Simulation summary

MFM capacitor at V = 0 (film: Pca21 ZrO2 (001), both electrodes: W (110)), 8 cation planes thick, bcc W strained to fit the film, abrupt single-domain model, polarization counted from cubic fluorite by PBEsol on r2SCAN+rVV10 geometries (remark: the same calculation in r2SCAN+rVV10 missed its lab check; includes any change in the interface's bonding) => ΔΦB for electrons (P away from electrode − P toward electrode) -0.11 eV
elementary step CH2OH* → CH2* + OH* on θ-CuAl2(001) with Al termination by optB88-vdW//rev-vdW-DF2 (remark: not checked against measurements) => reaction energy relative to isolated adsorbed species, without coadsorbate interactions -2.05 eV
Si(111) with every top Si atom bearing a single H, etch step (*Si)SiF3 → *SiF + SiF2(g) (SiF2 leaving), 1.15 nm² cell by transition-state theory on ωB97M-V//r2SCAN+rVV10 (remark: r2SCAN+rVV10 missed its lab check on barriers; the products lie above the transition state) => log10 k for crossing the barrier at 25 °C (k in s⁻¹) -22.3, log10 k for crossing the barrier at 250 °C (k in s⁻¹) -7.0, log10 k for crossing the barrier at 600 °C (k in s⁻¹) 1.1
amorphous Si3N4 with NH2 and NH surface densities of 4.3 and 4.3 nm⁻², respectively, surface Si atom (bonded to 3 N, and to N of the adsorbate; 1.3 Å below the adsorbate-free surface's top heavy atom) beside intact adsorbed Zr(NMe2)4, coverage 0.86 per nm² by PBEsol ΔSCF on r2SCAN+rVV10 geometries (remark: its lab check passed, but had no case like this; one small patch, and a learned potential made the glass; the surface is metastable, as it has a lower form; partly dissociated, with a bond stretched by over 18%; a bond of the surface opens) => Si 2p3/2 binding energy (referenced to the vacuum level of the adsorbate-free surface, calibrated to one measured line) 105.75 eV, XPS chemical shift of Si 2p3/2 from the substrate component 0.64 eV
hydroxyl-covered (0001) face of alpha-Al2O3 bearing 15.3 bridged OH groups per square nanometre, Si atom (bonded to 2 H and 2 I, and to O of the surface) of intact adsorbed SiH2I2, coverage 0.73 per nm² by r2SCAN+rVV10 => length of the Si–H bond 1.47 Å, smallest bond length d(Si–I) 2.61 Å, max. Si-I bond distance 2.75 Å, Si–O(surf) bond length 1.76 Å, perpendicular height above the outermost heavy atom of the adsorbate-free substrate 2.0 Å
Cr(CO)6 on clean Cu(111), coverage 1.14 per nm², intact by rev-vdW-DF2 (remark: the same calculation in r2SCAN+rVV10 missed its lab check; at best metastable, as a reacted form is lower in r2SCAN+rVV10) => ΔE_ads (negative means binding) -0.30 eV
F-43m GaAs containing 6.9×10²⁰ cm⁻³ of C_Ga defects (3.12% of Ga sites), periodic array of neutral dopants, at the undoped r2SCAN lattice, no spin-orbit coupling by HSE06 on r2SCAN geometries (remark: not checked against measurements; its carriers are neither clearly free nor bound) => energy separation of the L valley from the lowest conduction band minimum in the undoped crystal 0.411 eV
gaseous AsMe3⁺, doublet, cation of: trimethylarsine by ωB97X-D3(BJ) => center–ligand internuclear distance R(As–C) 1.910 Å, C-As-C bond angle 111 degrees
a-SiBCN containing 8 at.% H (Si28B24N54C8H10 cell), one Kr atom, at one cell's bottleneck, in a ring of 4 Si, 3 B and 7 N atoms, centred 1.6 Å from the nearest atom of the undisturbed glass, closest contact Kr to B 2.17 Å, at the transition state by r2SCAN+rVV10 (remark: the glass is a bond-switching model) => Bader charge on Kr 0.00 e, max. glass-atom displacement 1.09 Å, strain energy stored in the glass 2.05 eV
layered hexagonal (held flat) GaN with B on 4.17% of the cation sites, stress-free, one quasi-random Ga46B2N48 cell by DFT (PBEsol) (remark: not checked against measurements) => relative energy with respect to the wurtzite phase 453.5 meV per formula unit
Si2N2O (Cmc21, No. 36), aluminum at the silicon position, charge +1, spin 1, about C1 symmetry, nucleus: N with 2 Si at 1.76 to 1.77 Å and 1 Al at 1.90 Å, with the most spin, mean of 2 alike by r2SCAN on HSE06 geometries (remark: in a test radical the isotropic part was over 25% off the all-electron value) => isotropic ¹⁴N hfcc 18.8 MHz, axial part b of the ¹⁴N hyperfine interaction (A∥ = a_iso + 2b) 15.3 MHz
single W atom on freestanding 1H-WS2 monolayer with an S divacancy formed by removing the top and bottom S atoms of one column, where it lands, in a periodic sheet of 79 atoms by HSE06+rVV10 on r2SCAN+rVV10 geometries => ε_HOMO relative to E_vac on the atom's side -5.27 eV, bottom empty electronic level, measured from the vacuum level on the side where the atom sits -4.06 eV
a-InGaZnO4 obtained at a quenching rate of 270 K ps⁻¹, O atom (bonded to 2 In and 1 Ga; 2.52 Å from the defect) at an O vacancy holding one H (charge +1; as H on metal; the missing O was bonded to 2 In and 2 Ga; nearest metals Ga at 1.8 Å, In at 2.1 Å, Ga at 2.3 Å, In at 2.5 Å and In at 3.6 Å) by r2SCAN meta-GGA (remark: such values missed their lab check; a learned potential made the glass) => ¹⁷O C_Q 5.40 MHz, quadrupolar asymmetry parameter ηQ 0.51
bare RuAl(110), surface Ru atom (bonded to 6 Al and 4 Ru, and to C of the adsorbate; 0.1 Å above the adsorbate-free surface's top heavy atom) beside intact adsorbed CO, coverage 1.00 per nm² by RPBE ΔSCF on r2SCAN+rVV10 geometries (remark: its lab check passed, but had no case like this; its calibration, in a metal, may not carry over) => Ru 3d5/2 core-electron binding energy (CEBE) from EF on a scale anchored to one measured line 279.25 eV
SiClF2(ads) → SiClF(ads) + F(ads) on Si-terminated RhSi(011) (MnP type, axes b < a < c) by RPBE//rev-vdW-DF2 (remark: not checked against measurements) => reaction energy relative to isolated adsorbed species, without coadsorbate interactions -0.42 eV
O/NiAl(110) adlayer system with atomic O on the mixed Al/Ni termination, 0.94 nm² cell by r2SCAN+rVV10//rev-vdW-DF2 (remark: not checked against measurements; the surface itself rearranges) => integral formation energy per adsorbate at 10.7 nm⁻², referred to gaseous O2 -3.59 eV, integral formation energy per adsorbate at 12.8 nm⁻², referred to gaseous O2 -3.55 eV, integral formation energy per adsorbate at 13.8 nm⁻², referred to gaseous O2 -3.47 eV
HfZrO4 (Cmmm), interstitial W by DD-RSH-CAM (remark: a lower state may be missing; spin-orbit coupling matters here, and is left out; less sure for a partly filled d or f shell; this method missed its lab check) => (5+/4+) defect level above the top of the valence band 3.18 eV, (5+/4+) defect level below the bottom of the conduction band 3.27 eV, (4+/3+) defect level above the top of the valence band 3.53 eV, (4+/3+) defect level below the bottom of the conduction band 2.92 eV, (3+/2+) defect level above the top of the valence band 4.03 eV, (3+/2+) defect level below the bottom of the conduction band 2.42 eV
a Si dangling bond (backed by two Ge and one O) near the interface of HfO2/SiO2 on Si0.75Ge0.25(001) strained to Si, 0.4 Å into the Si0.75Ge0.25 from interface 4, the lower (001) face of Si0.75Ge0.25 against SiO2, total charge 0, reaction: Si• + NH3 → Si-NH2 + H by RPBE (remark: one path at one site in one model; the bonds that change differ from those named; the released atom ends up bonded, not free; a doubtful saddle; no saddle lies above both ends; not checked against measurements) => ETS relative to neutral DB + NH3(g) 0.65 eV
gas-phase dipolar dissociation e⁻ + Mg(OH) → Mg⁺ + OH⁻ + e⁻ by ωB97M-V//ωB97X-D3(BJ) (remark: not checked against measurements) => reaction threshold energy from thermochemistry at 0 K 8.83 eV
zincblende SiGe, boron-vacancy pair (B_Ge–Va_Si), an ordered alloy, charge 0, spin 1/2, about Cs symmetry, nucleus: Si with 4 Ge at 2.40 to 2.41 Å, 2.4 Å from the atom with the most spin, mean of 2 alike by r2SCAN on HSE06 geometries => spin density integrated over the atom's Voronoi cell 0.040 electrons
pristine Mo(110), reaction MoO2Cl2 → MoOCl2* + O* at a full inhibitor layer of aniline (bound by aniline → C6H6N* + ½ H2; 2.6 per nm²), 1.54 nm² cell, gas at 10 Pa by transition-state theory on rev-vdW-DF2//r2SCAN+rVV10 (remark: not checked against measurements; the adsorbed precursor is ionized, so this holds only at about one per cell; the inhibitors move aside, over an unknown barrier; with estimated vibrations) => Arrhenius activation energy for reaction from the adsorbed state (400 °C) 0.52 eV, log10 of the forward rate constant from the adsorbed state (s⁻¹) at 400 °C 7.6, log10(r_fwd / s⁻¹) per site at 400 °C, reverse reaction neglected 1.5
polar orthorhombic HfO2 (Pca21, No. 29), silicon-vacancy pair (Si_Hf–Va_Hf), in the lowest form on its migration path by HSE06 hybrid DFT (remark: a rival form or path lies close; not checked against measurements) => lowest principal value of the defect elastic dipole, q = -4, Fermi energy at the valence-band maximum (expansion positive) 12.1 eV, P2 (principal elastic dipole components ordered P1 ≤ P2 ≤ P3, positive = expansive), q = -4, EF = E_VBM 18.0 eV, P_max(q = -4, EF = E_VBM), largest eigenvalue of the elastic dipole tensor (positive = expansion) 24.8 eV
the reaction RuO(dmbd)* → RuO* + dmbd* on Ru(0001), dmbd: 2,3-dimethylbutadiene by harmonic transition-state theory on rev-vdW-DF2 (remark: this method missed its lab check on barriers; the barrier may be too low, as DFT didn't follow the whole path; DFT didn't follow the whole path; an earlier saddle may be higher) => log10 k_fwd (s⁻¹) at 200 °C 4.6, log10 k_fwd (s⁻¹) at 300 °C 5.8, log10 k_fwd (s⁻¹) at 400 °C 6.6, 300 °C reverse rate constant per site at unit coverages, log10(k/s⁻¹) 3.6
wurtzite GaN with Mg on 16.7% of the cation sites and Ge on 16.7% of the cation sites, stress-free, one quasi-random Ga32Mg8Ge8N48 cell, single domain by HSE06 hybrid DFT (remark: not checked against measurements) => piezoelectric constant e33 0.85 C m⁻², piezoelectric constant e31 -0.42 C m⁻², piezoelectric constant e15 -0.29 C m⁻², e31,f piezoelectric coefficient of a substrate-clamped film -0.65 C m⁻²
amorphous In-Zn oxide (In:Zn = 1:2), Zn atom (bonded to 4 O and 1 H; to 5 O without the defect; 1.94 Å from the defect) at an O vacancy holding one H (charge +1; as H on metal; the missing O was bonded to 1 In and 2 Zn; nearest metals Zn at 1.9 Å, In at 2.0 Å, Zn at 2.0 Å, In at 3.2 Å and Zn at 3.3 Å) by HSE06 on r2SCAN geometries (remark: such values missed their lab check; a learned potential made the glass) => ⁶⁷Zn quadrupolar coupling constant C_Q -10.7 MHz
one Cu atom on a free-standing InSe monolayer missing one Se atom from its upper face by HSE06+rVV10 on r2SCAN+rVV10 geometries (remark: not checked against measurements; leaving the opening costs more) => activation energy for penetration of the sheet from its lowest-energy site 1.11 eV
loss of H⁻ from AlH2(SiH3) on gas-phase electron attachment to leave neutral AlH(SiH3) by ωB97M-V//ωB97X-D3(BJ) (remark: not checked against measurements) => reaction threshold energy from thermochemistry at 0 K 2.78 eV
reactant complex of the gas-phase protolysis CuCl + HN(CH3)2 → Cu(N(CH3)2) + HCl, singlet by ωB97M-V//ωB97X-D3(BJ) (remark: not checked against measurements) => relative enthalpy at 298 K (vs. separated reactants) -167.1 kJ mol⁻¹
Ir(CH2CHCH2)(ads) → Ir(CH2CCH2)(ads) + H(ads) on the Ir(211) surface by RPBE//rev-vdW-DF2 => activation energy from the adsorbed reactant 0.87 eV
a-InGaO (In:Ga = 3:1), In atom (bonded to 6 O; 3.57 Å from the defect) at interstitial H (charge -1; as H on metal; nearest metals In at 1.9 Å, In at 2.0 Å, Ga at 3.0 Å, In at 3.1 Å and In at 3.4 Å) by r2SCAN meta-GGA (remark: such values missed their lab check, which had only other elements; a learned potential made the glass; usually not the lowest form at this charge; includes a lasting rearrangement of the glass) => ¹¹⁵In C_Q -255 MHz, quadrupolar asymmetry parameter ηQ 0.41
oxygen atom transfer between Co(CO)3 and N2O to give CoO(CO)3 and N2 in the gas phase by ωB97M-V//ωB97X-D3(BJ) (remark: this method missed its lab check on activation energies; a lower saddle may exist) => activation enthalpy ΔH‡ at 298 K (quartet pathway, relative to isolated reactants) 116.7 kJ mol⁻¹
PtAl2 (Fm-3m, No. 225), (221) facet, outer planes as cut: Al2/Pt/Al2/Pt at depths of 0.0/0.5/1.0/1.5 Å by optB88-vdW//rev-vdW-DF2 (remark: not checked against measurements; the surface reconstructs far from this termination) => workfunction 4.30 eV